Calculated properties

RPBE predicts that the (010) surface plane of orthorhombic PtCuAl (#46) (6.5 Å film) has a density of states within about 0.2 eV of the Fermi level of 0.395 states/eV per atom.
DFT-PBE predicts that a neutral Li interstitial in Si3GeO8 (C2) (24-atom cell) has a calculated widest gap near the Fermi level of 3.035 eV and a calculated gap between filled and empty levels of 0.265 eV.